According to r²SCAN, a (10-11) slab of Ga3Pt3Mg in R-3, No. 148 has a surface energy of 1.3 J/m².